DFT results

Calculations on NiAs-type magnesium selenide (+3% biaxial strain in the (0001) plane, other dimensions held) with HSE06 yield a theoretical band gap of 2.9 eV. Measurements on unstrained MgSe (zincblende, F-43m) find a band gap of 4.0 eV.